Simulation summary

According to r2SCAN, the (111) Zr₂NiP surface [P2₁/m] (non-spin-polarized) has a surface energy per unit area of 1.7 J m-2.